Computed values

crystal	symmetry	system	functional	result
Hg3S3O4	#8	-	rev-vdW-DF2	volume 21.8 Å³ per atom
CaMg3Zn2As4	P-3m1	-	r2SCAN	formation energy -0.80 eV per atom
ordered LaI1.5Cl1.5	#174	-	HSE06+D3	calculated band gap 3.79 eV
Al2AgAsSe2	#119	temperature: 300, carriers: holes, doping: 19	r2SCAN	holes' deformation potential 2.1 eV; electronic permittivity, as AMSET was given it 6.7
gallium chromium sulfide (GaCrS2)	#8	-	r²SCAN+rVV10	net magnetic moment 0.00 μB per atom
cubic CaCsI3	-	-	r2SCAN	change of the mean refractive index with pressure 33.52 10⁻³ per GPa; largest stress-optic coefficient 5.32 per TPa; largest acousto-optic figure of merit for longitudinal sound 20.5 10⁻¹⁵ s³/kg
3R-RhCuO2	-	temperature: 300	r2SCAN	lattice thermal conductivity in its best direction at 300 K by the Boltzmann equation in r2SCAN 75.75 W/(m K); lattice thermal conductivity in its worst direction at 300 K by the Boltzmann equation in r2SCAN 71.70 W/(m K); ratio of the best direction's lattice thermal conductivity to the worst's at 300 K by the Boltzmann equation in r2SCAN 1.06; mean lattice thermal conductivity with one isotope of each element at 300 K by the Boltzmann equation in r2SCAN 76.47 W/(m K); mean width of the phonons, as a share of their frequency, at 300 K by the Boltzmann equation in r2SCAN 0.6 %; share of the lattice thermal conductivity that is tunnelling between modes at 300 K by the Boltzmann equation in r2SCAN 0.0 %
V3CAs	#63	-	r2SCAN	share of sunlight that a flat surface absorbs 41 %; plasmonic quality −ε1/ε2 at 633 nm 0.12; reflectance at 633 nm 59 %; transmittance of daylight through a film 10 nm thick 22 %; contrast of the reflectance between polarisations at 633 nm 4 points; ratio of the second-greatest to the greatest of the three principal plasma energies 0.97
RbIF2	#205	-	HSE06	calculated band gap 4.73 eV
intermetallic NaBaBi	#62	-	a calculation of effective masses (r²SCAN on HSE06+D3's structure, without spin-orbit coupling)	mean hole mass 0.46 mₑ; density-of-states mass of the electrons 0.44 mₑ; electron mass in the lightest direction 0.17 mₑ; electron mass in the heaviest direction 0.87 mₑ; electrons' distance to the next band at their edge 0.44 eV; density-of-states mass of the holes 0.49 mₑ
lanthanum gallium nitride (LaGaN2)	#122	-	r²SCAN+rVV10	static dielectric constant 27.4
CaGaAsF	R-3m	-	r2SCAN	volume 19.4 Å³ per atom